DFT results

NiCl2 on the Si-terminated (111) surface of NiSi2 precovered with 15.6 Ni/nm², cell cross-section 1.15 nm^2
functional: optB88-vdW//rev-vdW-DF2
remark: the same calculation in rev-vdW-DF2 missed its lab check on clean surfaces
adsorption energy E_ads (negative = bound): -3.52 eV

SiH3N(CH3)2* on iPr-DAD-precovered Si-terminated CoSi2(111) (0.7 iPr-DAD per nm²), 1.49 nm² cell, iPr-dad: 1,4-diisopropyl-1,4-diazabutadiene
functional: optB88-vdW//rev-vdW-DF2
remark: the same calculation in rev-vdW-DF2 missed its lab check on clean surfaces; it may split as it lands
adsorption energy E_ads (negative = bound): -1.01 eV

atomic Cl adsorbed on Al/Co-terminated CoAl(110) precovered with 5.5 P per nm², 0.91 nm² cell
functional: optB88-vdW//rev-vdW-DF2
remark: the same calculation in rev-vdW-DF2 missed its lab check on clean surfaces
adsorption energy E_ads (negative = bound): -2.80 eV
adsorption energy difference from the bare surface (positive if weaker): 0.95 eV

CH3 on clean monoclinic HfO2(-111), molecular adsorption, coverage 0.76 nm⁻²
functional: r2SCAN+rVV10
remark: not checked against measurements
adsorption energy (negative if bound): -0.52 eV

AlH3 adsorbed on Al-terminated NiAl(100)
functional: rev-vdW-DF2
remark: this method missed its lab check
adsorption energy E_ads (negative = bound): -2.88 eV
formation energy with respect to solid Al and gas-phase H2: -1.50 eV

Ir(CH2CHCH2)(CO)3 adsorbed on Ir(211) precovered with 7.7 CO per nm², 1.82 nm² cell
functional: r2SCAN+rVV10//rev-vdW-DF2
remark: the same calculation in rev-vdW-DF2 missed its lab check on clean surfaces; an adsorbed state may be short-lived; it may split as it lands
adsorption energy E_ads (negative = bound): -3.43 eV
adsorption energy difference from the bare surface (positive if weaker): 1.28 eV

chd adsorbed on Ru(0001) precovered with 1.9 chd per nm², 1.59 nm² cell, chd: 1,3-cyclohexadiene
functional: optB88-vdW//rev-vdW-DF2
remark: the same calculation in rev-vdW-DF2 missed its lab check on clean surfaces
adsorption energy E_ads (negative = bound): -1.89 eV

TiCl3 adsorbed on Si/Ti-terminated Ti5Si3(0001)
functional: rev-vdW-DF2
remark: this method missed its lab check; the program warned about an electronic state
adsorption energy E_ads (negative = bound): -4.34 eV
formation energy relative to Ti(s), HCl(g) and H2(g): -7.01 eV

CoCl2 adsorbed on Co/Si-terminated CoSi(100) precovered with 8.5 Cl per nm², 1.17 nm² cell
functional: r2SCAN+rVV10//rev-vdW-DF2
remark: the same calculation in rev-vdW-DF2 missed its lab check on clean surfaces; the surface itself rearranges; the energy of spin polarization is rev-vdW-DF2's; the layer rearranges into a higher form than its reference, and a lower one may exist; an adsorbed state may be short-lived; the slab's lower magnetic state isn't used
adsorption energy E_ads (negative = bound): -0.09 eV
adsorption energy difference from the bare surface (positive if weaker): 3.35 eV

aniline adsorbed on AlN(10-10), with one NH2 on each top Al and one H on each top N, molecular adsorption, coverage 1.08 nm⁻²
functional: HSE06-D3//r2SCAN+rVV10
remark: not checked against measurements
adsorption energy (negative if bound): -0.71 eV

SiMe3Cl adsorbed on GaN(0001), with three Cl for every four top Ga atoms, molecular adsorption, coverage 0.95 nm⁻²
functional: HSE06-D3//r2SCAN+rVV10
remark: not checked against measurements; the slab has an unscreened polarization field
adsorption energy (negative if bound): -0.45 eV

SiHCl3 adsorbed on Si-terminated NbSi2(10-12) precovered with 5.2 I per nm², 1.53 nm² cell
functional: optB88-vdW//rev-vdW-DF2
remark: the same calculation in rev-vdW-DF2 missed its lab check on clean surfaces; the surface itself rearranges
adsorption energy E_ads (negative = bound): -0.66 eV

CH4 adsorbed on H-terminated Ge(111), with one H on each top Ge atom, molecular adsorption, coverage 0.80 nm⁻²
functional: RPBE-D3//r2SCAN+rVV10
remark: not checked against measurements
adsorption energy (negative if bound): -0.11 eV

SiH3CH3 adsorbed on Si-terminated PtSi(011) (axes b < a < c) precovered with 5.1 F per nm², cell cross-section 1.58 nm^2
functional: optB88-vdW//rev-vdW-DF2
remark: the same calculation in rev-vdW-DF2 missed its lab check on clean surfaces; it may split as it lands
adsorption energy E_ads (negative = bound): -0.47 eV

Rh(EtCp)(CO)2 adsorbed on Rh(111) precovered with 10.2 H per nm², cell cross-section 1.57 nm^2
functional: r2SCAN+rVV10//rev-vdW-DF2
remark: the same calculation in rev-vdW-DF2 missed its lab check on clean surfaces; the slab's lower magnetic state isn't used
adsorption energy E_ads (negative = bound): -3.63 eV

MoO2Cl2 adsorbed on bare Nb(110), coverage 0.81 per nm², intact
functional: rev-vdW-DF2
remark: the same calculation in r2SCAN+rVV10 missed its lab check; partly dissociated, with a bond stretched by over 18%
adsorption energy (negative if bound): -6.73 eV

aniline adsorbed on α-quartz SiO2(0001) with 9.7 F per nm², coverage 0.70 per nm², intact
functional: r2SCAN+rVV10
remark: not checked against measurements
adsorption energy (negative if bound): -0.60 eV

CH4 adsorbed on Al-terminated γ-TiAl(110) precovered with 4.4 Al(CH3) per nm², cell cross-section 1.37 nm^2
functional: r2SCAN+rVV10//rev-vdW-DF2
remark: the same calculation in rev-vdW-DF2 missed its lab check on clean surfaces; the slab's lower magnetic state isn't used
adsorption energy E_ads (negative = bound): -0.15 eV
adsorption energy difference from the bare surface (positive if weaker): -0.03 eV

AlI3 adsorbed on the N(CH3)2-precovered Al-terminated Al3Ta(110) surface (3.6 N(CH3)2/nm²), cell cross-section 1.4 nm^2
functional: rev-vdW-DF2
remark: this method missed its lab check on clean surfaces; the layer rearranges into a higher form than its reference, and a lower one may exist; it may split as it lands
adsorption energy E_ads (negative = bound): -1.46 eV
adsorption energy difference from the bare surface (positive if weaker): 1.20 eV

C2H5SH adsorbed on the clean GaP(110) surface, molecular adsorption, coverage 0.80 nm⁻²
functional: rev-vdW-DF2//r2SCAN+rVV10
remark: the same calculation in r2SCAN+rVV10 missed its lab check
adsorption energy (negative if bound): -1.01 eV

GaMe3 adsorbed on GaAs(100)-(2×2), ending in As-S pairs, molecular adsorption, coverage 0.78 nm⁻²
functional: ωB97M-V//r2SCAN+rVV10
remark: not checked against measurements; at best metastable, as a reacted form is lower in r2SCAN+rVV10
adsorption energy (negative if bound): -0.88 eV

(CH3)3SiCl* on an otherwise adsorbate-free Ni(100) facet, molecular adsorption, coverage 1.04 nm⁻²
functional: vdW-DF2
remark: the same calculation in r2SCAN+rVV10 missed its lab check; at best metastable, as a reacted form is lower in r2SCAN+rVV10
adsorption energy (negative if bound): -0.46 eV

adsorbed SiH4 on Si–Ti-terminated C54-TiSi2(131) (lattice constants ordered a < b < c)
functional: RPBE//rev-vdW-DF2
remark: the same calculation in rev-vdW-DF2 missed its lab check; some starts fell apart, so it may be short-lived
adsorption energy E_ads (negative = bound): -0.44 eV

HBr adsorbed at the bare (001) facet of anatase-phase TiO2, molecular adsorption, coverage 0.78 nm⁻²
functional: r2SCAN+rVV10
remark: not checked against measurements; the real surface's reconstruction is left out; the surface is metastable, as it has a lower form; at best metastable, as a reacted form is lower in r2SCAN+rVV10; a bond of the surface opens
adsorption energy (negative if bound): -0.52 eV